DFT results

Task: estimate the HSE06 on r2SCAN geometries result for an In atom (bonded to 6 O; 3.57 Å from the defect) at interstitial H (charge -1; as H on metal; nearest metals Zn at 1.7 Å, Zn at 1.7 Å, In at 2.5 Å, Ga at 3.0 Å and Zn at 3.2 Å) in amorphous oxide with a metal composition of In:Ga:Zn = 2:1:1 (remark: such values missed their lab check, which had only other elements; a learned potential made the glass; usually not the lowest form at this charge).
Answer: QCC C_Q for In-115 133 MHz

Q: What does PBEsol + transition-state theory with r2SCAN vibrations give for orthorhombic dinickel silicide [Pnma, #62] (stoichiometric crystal) (remark: the same calculation in r2SCAN missed its lab check on diffusion in compounds; a lower path may exist)?
A: The activation energy for net-transport (not tracer) diffusion of Ni along the b axis at 300 °C is 1.93 eV, the log₁₀(Db / cm² s⁻¹) for net Ni transport at 100 °C (non-tracer) is -28.3, the log₁₀(Db / cm² s⁻¹) for net Ni transport at 300 °C (non-tracer) is -19.2 and the log₁₀(Db / cm² s⁻¹) for net Ni transport at 400 °C (non-tracer) is -16.7.

Q: What does a mean-field microkinetic model on rev-vdW-DF2 (worse than guessing on published processes) give for thermal ALD of NiSi on Ni/Si-terminated NiSi(111) from Ni(Me-amd)2, then SiH4, then H2 (doses: 10 Pa for 2 s then 100 Pa for 10 s then 100 Pa for 10 s, with 5 s purges, Me-amd: N,N'-dimethylacetamidinate) (remark: this model missed its lab check; growth from the precursor alone may be false; the precursor already loosens a ligand as it lands; the model has no sink for the precursor's carbon, so any that stays limits growth; by-products leave only because the model's crowding weakens their binding; unlimited, CVD-like growth from an endless supply of gas, with solid C favoured; the amount may depend on the film's assumed reach)?
A: The net Ni gain per ALD cycle at a substrate temperature of 400 °C is 9600 atoms/nm² and the net Si gain per ALD cycle at a substrate temperature of 400 °C is 9800 atoms/nm².

Q: What does LAK on r2SCAN geometries give for a Zn atom (bonded to 4 O; 3.24 Å from the defect) at an O vacancy holding one H (charge +1; as H on metal; the missing O was bonded to 1 In, 1 Ga and 1 Zn; nearest metals Ga at 1.8 Å, In at 2.0 Å, Zn at 2.8 Å, In at 3.4 Å and Zn at 3.7 Å) in amorphous In-Ga-Zn oxide (In:Ga:Zn = 5:1:6) (remark: such values missed their lab check; a learned potential made the glass)?
A: The C_Q (e²qQ/h) of ⁶⁷Zn is -17.5 MHz.

Q: What does ωB97M-V//r2SCAN+rVV10 give for aniline adsorbed on α-cristobalite SiO2(101) slab with 4.9 Si-H terminations per nm² of surface (1.63 nm² cell) (remark: not checked against measurements)?
A: The adsorption energy for molecular (undissociated) adsorption, negative if favourable is -0.51 eV.

Task: estimate the rev-vdW-DF2 result for the reaction Rh(MeCp)(chd)(g) + 9/4 (CH3)3CNH2(g) → Rh(s) + 75/8 C2H4(g) + 9/4 HCN(g) (chd: 1,3-cyclohexadiene) (remark: this method missed its lab check, putting depositions too far uphill).
Answer: reaction energy (electronic) 10.37 eV, Gibbs free energy of reaction at 200 °C and 1 bar partial pressure of each gas 2.79 eV, Gibbs free energy of reaction at 300 °C and 1 bar partial pressure of each gas 1.39 eV and Gibbs free energy of reaction at 400 °C and 1 bar partial pressure of each gas 0.01 eV

Task: estimate the r2SCAN+rVV10//rev-vdW-DF2 result for CH3Br on the silicon-terminated (021) surface of C49-phase TiSi2 (lattice parameters a < c < b) (remark: the same calculation in rev-vdW-DF2 missed its lab check).
Answer: Ead (negative = bound) -0.38 eV and ΔEf (vs. CH4(g), HBr(g), H2(g)) 0.47 eV

Q: What does transition-state theory on r2SCAN+rVV10 give for the ligand transfer O* + SF4 → O-SF3* + F*, which hands F to a top Mg atom (originally bonded to 5 O) on adsorbate-free MgO(100) (1.41 nm² cell) (remark: not checked against measurements)?
A: The log10 of the unimolecular rate constant in s⁻¹ at 150 °C, adsorbed state to transition state is 5.9, the log10 of the unimolecular rate constant in s⁻¹ at 250 °C, adsorbed state to transition state is 7.2 and the log10 of the unimolecular rate constant in s⁻¹ at 350 °C, adsorbed state to transition state is 8.2.

Task: estimate the HISS result for interstitial O in amorphous In-Ga-Zn oxide (In:Ga:Zn = 3:2:1) (at a site where it rests at charge 0 as a peroxide ion, with O bonded to Zn at 2.10 Å, In at 2.13 Å, In at 2.37 Å, and O bonded to Ga at 2.08 Å, In at 2.27 Å, In at 2.58 Å, Fermi level at the conduction band minimum, against ½O2) (remark: a learned potential made the glass; not checked against measurements, and a related check on crystals missed; a single hole may be bound too weakly; one site in one model).
Answer: E_f (q = -1) 0.45 eV

Task: estimate the rev-vdW-DF2 result for the reaction AlH2(N(CH3)3)* → AlH2* + N(CH3)3* on Al-terminated RuAl(100) (remark: this method puts whole depositions too far uphill).
Answer: energy of reaction with all species adsorbed separately -0.20 eV

Q: What does transition-state theory on optB88-vdW//r2SCAN+rVV10 give for the reaction OH* + BuNH2 → C4H10N* + H2O (BuNH2 = butylamine) on amorphous HfO2 with 6.7×10¹⁴ OH/cm² (1.19 nm² cell, gas at 10 Pa) (remark: not checked against measurements; one patch of a glass that a learned potential made)?
A: The kB T² d ln k_des/dT for the gaseous product at 250 °C is 0.80 eV and the common logarithm of k_des in s⁻¹ for the volatile product at 250 °C is 9.1.

Task: estimate the PW6B95-D3(BJ)//ωB97X-D3(BJ) result for an intermediate species in the vapor-phase ligand exchange of Ti(CH3)Cl3 with Al(CH3)3 producing Ti(CH3)2Cl2 and Al(CH3)2Cl (singlet, with both the old and the new bonds) (remark: not checked against measurements).
Answer: H − H(separated reactants) at 298 K -40.6 kJ/mol